According to r2SCAN, an O atom (bonded to 1 In and 3 Zn; 3.69 Å from the defect) at interstitial H (charge -1; as a hydroxyl; nearest metals Zn at 2.7 Å, In at 2.7 Å, Zn at 2.8 Å, Zn at 3.1 Å and Zn at 3.1 Å) in amorphous In-Zn-O with In:Zn = 1:2 (remark: not checked against measurements; a learned potential made the glass; it may ionize in a larger cell; metals trap two of the electrons, and in HSE06 such forms are almost never as stable as charge +1; includes a lasting rearrangement of the glass; without the cell's charged background, about 0.2 eV higher per unit of positive charge; with the core hole its sign may differ) has an initial-state O 1s core-level binding energy shift relative to the O average in the defect-free film of -0.22 eV and an O 1s binding energy shift in the initial-state approximation, relative to the same atom without the defect of 0.31 eV.

According to harmonic transition-state theory on r2SCAN+rVV10//rev-vdW-DF2, the reaction Sc(acac)2* → Sc(CH3C(O)CHC(CH2)O)(acac)* + H* on Sc/Si-terminated ScSi(010) (axes c < a < b) (acac: acetylacetonate) (remark: the same calculation in rev-vdW-DF2 missed its lab check on barriers) has a log10 of the forward rate constant in s⁻¹ at 200 °C of 5.1, a log10 of the forward rate constant in s⁻¹ at 300 °C of 6.5, a log10 of the forward rate constant in s⁻¹ at 400 °C of 7.5 and a 300 °C reverse rate constant per site at unit coverages, log10(k/s⁻¹) of 1.5.

At the r2SCAN + one-dimensional multiphonon theory with HSE06 coupling level, P_Si in sinoite (disilicon dinitride oxide) (spin state with total moment 1 μB for defect charge 0 and 0 μB for defect charge -1) (remark: one charge is never the lowest (negative U); it has rearranged away from the named sites; one vibration describes it poorly; other routes probably dominate; such values missed their lab check badly, and real capture can be far faster) shows a direct MPE hole capture cross section at 300 K (initial charge -1) of 1.2e-17 cm².

According to PBEsol on HSE06 geometries, a nearest-neighbor Zn_Al–Zn_Al pair in α-aluminum oxide [R3̄c] (+1 charge state, S = 3/2, symmetry close to C1) (remark: the ground state is unsure) has a spin population summed over all Al atoms of -0.01 electrons, a spin population summed over all O atoms of 2.65 electrons and a spin population summed over all Zn atoms of 0.36 electrons.

According to PBEsol, the band of the umbrella of CH3 bonded to C (one mode per cell) at the reacting site after the step O-SiMe3* + ZnEt2 → O-ZnEt* + SiMe3Et (earlier: SiMe3(NMe2) binds at O-H and loses NMe2 as HNMe2) on (101) surface of α-cristobalite SiO₂ with 4.9 Q³ silanols/nm² (1.6 nm² surface cell) (remark: such values missed their lab check in r2SCAN+rVV10; the product may have lower forms) has a vibrational frequency in the harmonic approximation of 1347 cm-1.

At the ωB97M-V/SMD//B3LYP-D4 level, the cleavage of the Sn–O bond by aqueous OH⁻ in the Sn(OH)F₂-OSn(OH)₃ cluster model of SnO₂ (explicit solvation by 3 extra waters, 1 molar etchant, hydrolytic mechanism) (remark: this method missed its lab check; includes the metal's uptake of water; the metal may hold too few waters; forms with a further bridge, which can be much lower, were left out) shows a Gibbs free energy of association of the separated reactants into the reactant complex at 25 °C of -216.4 kJ mol⁻¹, an activation free energy ΔG‡ for breaking the Sn-O bond at 25 °C (referenced to infinitely separated reactants) of -162.8 kJ mol⁻¹ and a product-complex free energy at 25 °C, referenced to the free reactants of -172.5 kJ mol⁻¹.

According to transition-state theory on PBEsol, a single Hf adatom at an A step (with a square microfacet) of Ti(0001) (remark: the same calculation in r2SCAN+rVV10 missed its lab check on barriers; the program warned about an electronic state) has an edge-diffusion jump rate per path along the base of the step at 25 °C of 180000 s⁻¹, an edge-diffusion jump rate per path along the base of the step at 100 °C of 4.6e+06 s⁻¹, an edge-diffusion jump rate per path along the base of the step at 250 °C of 1.9e+08 s⁻¹ and an edge-diffusion jump rate per path along the base of the step at 400 °C of 1.5e+09 s⁻¹.

According to r2SCAN+rVV10, W(NtBu)2(NMe2)2 adsorbed on bare rutile TiO2(110) (coverage 0.65 per nm², intact) (remark: partly dissociated, with a bond stretched by over 18%; at best metastable, as a reacted form is lower in r2SCAN+rVV10) has a distortion energy of the surface on adsorption of 1.76 eV, a ΔE_def of the adsorbate of 2.76 eV, an interaction term of the adsorption energy, with adsorbate and surface in their deformed geometries of -6.42 eV and a nonlocal dispersion contribution to the adsorption energy of -1.13 eV.

At the optB88-vdW//rev-vdW-DF2 level, Si₂Cl₆* → SiCl₂SiCl₃* + Cl* on Si-terminated Mo₃Si(110) with 8.9 Si/nm² preadsorbed (supercell area of 1.35 nm²) (remark: the same calculation in rev-vdW-DF2 missed its lab check on clean surfaces' barriers; the saddle is mainly another motion than the bond's breaking) shows an activation barrier relative to the adsorbed reactant of 0.55 eV and an ETS relative to the gas-phase reactant of -0.24 eV.

At the HISS level, interstitial O near the SiO₂/Si(001) interface under 1.5% biaxial compressive strain (Δz = 0.1 Å into Si from interface 1, 2 Si bonded in the 0 state, 2 Si in the -2 state) (remark: one site in one model; its rebonding leaves an atom further out short of a bond; the same calculation in HSE06 missed its lab check) shows a spacing of the (q/q−1) and (q+1/q) charge transition levels, U_eff = ε(q/q−1) − ε(q+1/q), at q = -1 of -2.74 eV.

At the r2SCAN+rVV10 level, GaN in the NaCl (B1) structure containing 4.17% magnesium and 4.17% tin on the metal sites (stress-free, Ga₄₄Mg₂Sn₂N₄₈ SQS supercell, one configuration) (remark: this method missed its lab check) shows an energy relative to the wurtzite phase of 808.0 meV per formula unit.

At the LAK on r2SCAN geometries level, an In atom (with a share of the trapped electrons; neighbours O at 2.07, 2.12 and 2.21 Å; nearest metal Ga at 2.58 Å; 1.93 Å from the defect) at an O vacancy holding one H (charge -1; as H on metal; the missing O was bonded to 2 In and 2 Ga; nearest metals In at 1.9 Å, Ga at 1.9 Å, Ga at 2.1 Å, In at 2.6 Å and Ga at 3.5 Å) in amorphous In-Ga oxide (In:Ga = 2:1) (remark: such values missed their lab check, which had only other elements; a learned potential made the glass; metals trap two of the electrons, and in HSE06 such forms are almost never as stable as charge +1) shows a quadrupole coupling constant C_Q of ¹¹⁵In of -433 MHz and an EFG tensor asymmetry of 0.30.

According to ωB97M-V/SMD//B3LYP-D4, the second transition state in the aqueous cleavage of the Ti-N bond of TiF3-NH2 (a cluster model of the oxidised surface of a nitride of Ti) by HF2⁻ (3 further explicit waters, etchant at 1 mol/L, a path on which the metal first binds the new group; at this point: Ti-N breaks) has a Wiberg index of the scissile Ti–N bond to the leaving group of 0.08, an intrinsic atomic orbital (IAO) charge on the Ti center of 1.62 e and an intrinsic atomic orbital (IAO) charge of the departing nitrogen of -0.85 e.

At the HISS level, an O vacancy with added H near the interface of monoclinic HfO2(001) on amorphous SiO2 (0.5 Å into the monoclinic HfO2 from interface 2) (remark: one site in one model; shallow levels aren't counted; the passivant doesn't stay bonded at the defect; includes a wider rearrangement of the stack; its depth differs with its charge) shows a most stable charge state for EF at the valence band maximum of monoclinic HfO₂ of 3 e and a q_stable (EF at CBM of m-HfO₂) of -1 e.

At the HSE06 level, Sn_Se in 3R-indium monoselenide (at the 3a Wyckoff position with 3 In nearest neighbours, average distance 2.65 Å) (remark: a charge may not be stable) shows a (2+/0) transition level above the valence band of 0.15 eV and a (2+/0) transition level below the conduction band of 1.00 eV.

According to DD-PBE0 on HSE06 geometries, a nearest-neighbor C_Si–C_Si pair in β-silicon carbide (3C polytype, charge +1, spin 1/2, about Cs symmetry, nucleus: C with 4 Si at 1.88 to 1.89 Å, 2.93 Å from the atom with the most spin, mean of 2 alike) has an isotropic HFCC for ¹³C of 13.5 MHz, a ¹³C anisotropic hyperfine parameter b (A∥ = a + 2b) of 4.08 MHz and a local spin population from Voronoi analysis of 0.037 electrons.

At the r2SCAN+rVV10 level, perovskite CaTiO₃:Bi,Sc (2 Bi_Ca + 2 Sc_Ti per 8 f.u.) (single quasirandom supercell with P1 symmetry at zero stress) (remark: not checked against measurements) shows a mean distance between scandium and its coordinating neighbours of 2.070 Å, a shortest bond distance involving scandium of 2.017 Å, a Sc effective coordination number of 5.9, a maximum displacement d_max of Sc from its ideal site of 0.12 Å and a maximum displacement d_max of O from its ideal site of 0.66 Å.

At the r2SCAN+rVV10//rev-vdW-DF2 level, MoO₂I₂ adsorbed on the Mo(321) surface precovered with 16.2 × 10^14 B atoms/cm² (supercell area of 1.11 nm²) (remark: the same calculation in rev-vdW-DF2 missed its lab check on clean surfaces; it may split as it lands; the search may have missed a lower arrangement of the layer; the clean surface was searched harder than the layer) shows a change in E_ads with respect to the pristine surface (positive = less strongly bound) of 3.91 eV.

At the RPBE on r2SCAN geometries level, Os_Zr in zirconium mononitride [Fm3̄m] (element-rich limits at μi = μi(pure element) or where a vacancy formation energy reaches zero, other compounds neglected) (remark: not checked against measurements) shows a defect formation energy of dissolved Os, Zr-rich chemical potentials, bulk Os reference of 5.40 eV and a defect formation energy of dissolved Os, N-rich chemical potentials, bulk Os reference of 3.43 eV.

At the rev-vdW-DF2//r2SCAN+rVV10 level, the reaction Al* + 3 F* + HCOOH(g) → Al vacancy + AlF2(HCOO)(g) + HF(g) at a top Al atom (originally bonded to 6 F) on (011̄2) surface of α-AlF₃ at its hexacoordinate site (1.92 nm² supercell) (remark: r2SCAN+rVV10 missed its lab check on which materials etch) shows a net reaction energy per atom removed of 4.55 eV.

According to r2SCAN, a Zn atom (bonded to 4 O; to 5 O without the defect; 2.36 Å from the defect) at an O vacancy holding one H (charge -1; as H on metal; the missing O was bonded to 3 In and 1 Zn; nearest metals In at 2.0 Å, Zn at 2.4 Å, In at 2.4 Å, In at 2.5 Å and Zn at 2.9 Å) in amorphous indium gallium zinc oxide with an atomic ratio of In:Ga:Zn = 2:1:3 (remark: such values missed their lab check; a learned potential made the glass; metals trap two of the electrons, and in HSE06 such forms are almost never as stable as charge +1; includes a lasting rearrangement of the glass) has a ⁶⁷Zn C_Q of -27.8 MHz and an EFG tensor asymmetry of 0.21.

According to r2SCAN, Ru impurity at the fcc Rh Σ9 (114)[11̄0] symmetric tilt GB (substitutional at Rh site, 0.82 solute atoms/nm²) has a min. Ru-Rh interatomic distance, d_min of 2.54 Å, a Bader partial charge on the Ru solute of 0.24 e and an extra boundary-normal displacement of the grains compared with the clean boundary (positive = expansion) of 0.00 Å.

At the optB88-vdW//rev-vdW-DF2 level, the elementary step CH₃CH(CH₃)OH* → CH₃C(CH₃)OH* + H* on the Ru(0001) surface precovered by 3.1 Me-amd nm⁻² (1.59 nm² cell, Me-amd: N,N'-dimethylacetamidinate) (remark: the same calculation in rev-vdW-DF2 missed its lab check on clean surfaces' barriers; the barrier may be too high, as the path starts above the reactants' lowest state; it binds differently on the clean surface; the clean surface's cell may differ in width) shows a ΔΔE_TS (covered − clean, each vs. gas phase) of 1.22 eV.

At the RPBE//r2SCAN+rVV10 level, the reaction Zr* + 4 F* + 4 iPrOH(g) → Zr vacancy + Zr(OiPr)4(g) + 4 HF(g) at a top Zr atom (originally bonded to 6 F) on β-ZrF₄(100) slab (1.54 nm² supercell) (remark: r2SCAN+rVV10 missed its lab check on which materials etch) shows a net reaction energy per atom removed of 2.87 eV.